Nb on Hf's site next to a vacancy of O in monoclinic HfO2 [P21/c] (charge -2, spin 1/2, on the O site with 4 Hf at a mean 2.20 Å, about C1 symmetry, nucleus: Nb with 6 O at 2.08 to 2.36 Å, part of the defect and with the most spin) was studied in HSE (remark: transition-metal guests' couplings missed their lab check; the orbital term is left out, and may be large), where its dipolar ⁹³Nb hyperfine coupling T (A∥ = A_iso + 2T) equals -70.5 MHz.